Q: What does PBEsol+DMFT at 600 K give for rhombohedral Ti₃ScMnLiO₈ in R3m (double counting: following, bands: pbesol, kelvin: 600) (remark: with mostly assumed scattering)?
A: The DMFT power factor in the paramagnetic state at 600 K is 1.2 μW/(cm K²) and the paramagnetic-state electron thermal conductivity at 600 K from dynamical mean-field theory is 3.2 W m-1 K-1.